BeCr2Se4 (Fd-3m); r2SCAN meta-GGA; net magnetic moment: 0.00 μB per atom